Simulation summary

Q: What does PBE+U give for Ca<sub>6</sub>VCo<sub>3</sub>O<sub>12</sub> in C2?
A: The cell volume per atom is 11.5 Å^3/atom.

Q: What does PBEsol give for MnFeCo in I4mm (-1% uniaxial strain along [110]) (remark: doubtful)?
A: The cell volume per atom is 10.2 Å^3/atom.

Task: estimate the WC result for GaAl<sub>3</sub>PAs<sub>3</sub> in Cm (-0.8% uniaxial strain along [010]).
Answer: cell volume per atom 22.2 Å^3/atom

Task: estimate the RPBE+U result for DyPtBi in F-43m.
Answer: cell volume per atom 26.6 Å^3/atom

Task: estimate the PBE result for ordered Hf<sub>0.75</sub>Zr<sub>0.25</sub>O<sub>2</sub> in I-42m.
Answer: cell volume per atom 11.3 Å^3/atom

Task: estimate the r2SCAN+D3(BJ)-ATM result for LiNbS<sub>3</sub> in R3c (-3% biaxial strain in the (0001) plane).
Answer: cell volume per atom 18.4 Å^3/atom

Q: What does PBEsol give for La<sub>2</sub>ScGaO<sub>6</sub> in Fm-3m?
A: The cell volume per atom is 12.3 Å^3/atom.

Q: What does rev-vdW-DF2 give for GaAlB2N4 in P3m1 (at 2 GPa)?
A: The cell volume per atom is 10.0 Å^3/atom.

Q: What does rev-vdW-DF2 give for Al<sub>7</sub>As<sub>4</sub>Sb<sub>3</sub> in R3m?
A: The cell volume per atom is 26.3 Å^3/atom.

Q: What does PBEsol give for Cu<sub>2</sub>InGaO<sub>4</sub> in P-3m1 (+2.4% biaxial strain in the (0001) plane)?
A: The cell volume per atom is 12.7 Å^3/atom.

Q: What does MACE-MPA-0 (machine-learned potential) give for GeSi<sub>4</sub>C<sub>4</sub>Sn in Imm2?
A: The cell volume per atom is 13.4 Å^3/atom.

Task: estimate the PBE result for Y<sub>2</sub>HfTiO<sub>7</sub> in Cm (-3% biaxial strain in the (010) plane).
Answer: cell volume per atom 15.5 Å^3/atom

Q: What does PET-OMat-S (machine-learned potential) give for ZrRuN<sub>2</sub> in P-3m1?
A: The cell volume per atom is 11.3 Å^3/atom.

Task: estimate the SevenNet-0 (machine-learned potential) result for GeBiSbTe4 in I-4m2, no. 119.
Answer: cell volume per atom 33.7 Å^3/atom

Q: What does PET-MAD-S 1.6 (machine-learned potential) give for MgPb<sub>2</sub>S<sub>2</sub>Se in Immm (-2.4% biaxial strain in the (001) plane)?
A: The cell volume per atom is 23.8 Å^3/atom.

Q: What does PBE+U give for LiFe<sub>3</sub>O<sub>2</sub>F<sub>6</sub> in P2<sub>1</sub>/c?
A: The cell volume per atom is 11.2 Å^3/atom.